First-principles data

compound  symmetry  theory  remark  energy of mixing from PdTe and PdS in the P63/mmc structure [meV/atom]
Pd6TeS5  R32  PBEsol  doubtful: the cell and its end members may not have kept one structure  30.17
Pd3TeS2  R32  PBEsol  doubtful: the cell and its end members may not have kept one structure  43.54